{"compound": "Ge3Si3N8", "space_group": "Pm", "system": "-0.75% uniaxial strain along [010]", "method": "WC", "calculated band gap [eV]": 3.3}
{"compound": "SnGeSi4N8", "space_group": "Pm", "method": "GGA-PBE", "remark": "doubtful", "ΔHf [eV atom⁻¹]": -0.6}
{"compound": "ordered Sc0.5In0.5N", "space_group": "Cm", "method": "GGA-PBE", "calculated band gap [eV]": 1.4}
{"compound": "PtNiSi2", "space_group": "Pmn21", "system": "+1.5% uniaxial strain along [010]", "method": "vdW-DF-cx", "electronic density of states near the Fermi level (within about 0.2 eV) [states/eV per atom]": 0.288, "E_strain [meV per atom]": 1.723, "uniaxial stress (+ tensile, − compressive) [GPa]": 2.305}